DFT results

PBE gives GdOsB2 [Pnma] a net magnetic moment of 1.70 μB per atom. r2SCAN predicts that Mn₄Ni₃Cu₃Si₂ [Amm2] has a net magnetic moment of 0.00 μB per atom.